Computed values

ZrP2Se6 (R3) was studied in r2SCAN+rVV10, where its magnetic moment per atom equals 0.00 μB/atom.
Ba₂IrO₄ (I4/mmm) was studied in r²SCAN (remark: the magnetic order is undecided), where its magnetic moment per atom equals 0.13 μB/atom.
Pd₈Ge₂As (R-3c) was studied in r²SCAN, where its magnetic moment per atom equals 0.00 μB/atom.
Ba₂SrWO₆ (C2/m) was studied in r²SCAN, where its magnetic moment per atom equals 0.00 μB/atom.